{"compound": "ScSiSe3", "space_group": "#148", "system": "ultrathin sheet, 1-layer slab", "method": "DFT-LDA", "E_vac − E_CBM [eV]": 5.13}
{"compound": "In2SSe2", "space_group": "#12", "system": "ultrathin sheet, 1-layer slab", "method": "r2SCAN+D3(BJ)", "E_vac − E_CBM [eV]": 4.47}
{"compound": "Sb2Se3", "space_group": "P21/m", "system": "(010) surface, 6.0 Å film", "method": "DFT-LDA", "E_vac − E_CBM [eV]": 4.88, "measured": "Sb2Se3 (Pnma): electron affinity 4.15 eV"}
{"compound": "TiMoVO6", "space_group": "P42nm", "system": "(100) surface, 9.4 Å film", "method": "DFT (r2SCAN)", "E_vac − E_CBM [eV]": 5.42}
{"compound": "Ga3AlPAs3(11-20) surface", "space_group": "#156", "system": "film thickness 4.0 Å", "method": "DFT (r2SCAN)", "E_vac − E_CBM [eV]": 3.68}
{"compound": "Na2AgCl3(001) surface", "space_group": "#71", "system": "film thickness 11.7 Å", "method": "hybrid DFT (HSE06)", "E_vac − E_CBM [eV]": 2.07}
{"compound": "InGeO3(10-10) surface", "space_group": "#162", "system": "film thickness 9.2 Å", "method": "DFT-LDA", "E_vac − E_CBM [eV]": 4.76}
{"compound": "B5SbAs4(11-20) surface", "space_group": "#160", "system": "film thickness 6.9 Å", "method": "hybrid DFT (HSE06)", "E_vac − E_CBM [eV]": 4.46}
{"compound": "InAl2AsSb2(010) surface", "space_group": "#44", "system": "film thickness 19.4 Å", "method": "HISS", "E_vac − E_CBM [eV]": 4.08}
{"compound": "NaHgF3", "space_group": "R3c", "system": "(11-20) surface, 11.7 Å film", "method": "r2SCAN+D3(BJ)-ATM", "E_vac − E_CBM [eV]": 5.03}
{"compound": "TaNbO5", "space_group": "P21/m", "system": "(010) surface, 3.8 Å film", "method": "DFT (PBEsol)", "E_vac − E_CBM [eV]": 4.01}
{"compound": "K2IrO4(001) surface", "space_group": "#12", "system": "film thickness 17.4 Å", "method": "hybrid DFT (HSE06)", "remark": "doubtful", "E_vac − E_CBM [eV]": 2.92}
{"compound": "CsTeSe3(001) surface", "space_group": "#14", "system": "film thickness 19.6 Å", "method": "DFT (PBEsol)", "E_vac − E_CBM [eV]": 3.16}
{"compound": "W2SeTe3", "system": "sheet", "method": "hybrid DFT (HSE06)", "remark": "doubtful", "E_vac − E_CBM [eV]": 3.68}
{"compound": "Ba2GeO4", "space_group": "I4/mmm", "system": "(001) surface, 19.4 Å film", "method": "DFT-LDA", "E_vac − E_CBM [eV]": 1.12}
{"compound": "Ag2AsSe3(100) surface", "space_group": "#44", "system": "film thickness 9.1 Å", "method": "MS0", "E_vac − E_CBM [eV]": 4.63}
{"compound": "Ca2HfO4(100) surface", "space_group": "#55", "system": "film thickness 8.5 Å", "method": "vdW-DF-C09", "E_vac − E_CBM [eV]": 3.15}
{"compound": "Al4PAs2Sb(100) surface", "space_group": "#121", "system": "film thickness 14.4 Å", "method": "DFT (PBEsol)", "E_vac − E_CBM [eV]": 4.78}
{"compound": "cesium bromodiiodide (CsI2Br)", "space_group": "#62", "system": "(001) face, film thickness 14.5 Å", "method": "hybrid DFT (HSE06)", "E_vac − E_CBM [eV]": 3.65}
{"compound": "SrRhO6At(11-20) surface", "space_group": "#149", "system": "film thickness 5.4 Å", "method": "hybrid DFT (HSE06)", "E_vac − E_CBM [eV]": 3.95}
{"compound": "Al2O3", "space_group": "P21/c", "system": "(010) surface, 18.0 Å film", "method": "DFT (PBEsol)", "E_vac − E_CBM [eV]": 4.23, "measured": "Al2O3 (amorphous): electron affinity 3 eV"}
{"compound": "silver sulfite (Ag2SO3)", "space_group": "#14", "system": "(001) face, film thickness 4.7 Å", "method": "hybrid DFT (HSE06)", "E_vac − E_CBM [eV]": 2.91}
{"compound": "CaMgSb2(100) surface", "space_group": "#59", "system": "film thickness 8.7 Å", "method": "DFT (r2SCAN)", "E_vac − E_CBM [eV]": 3.64}
{"compound": "In5GaSe3S3", "space_group": "#8", "system": "ultrathin sheet, 1-layer slab", "method": "optPBE-vdW", "E_vac − E_CBM [eV]": 4.66}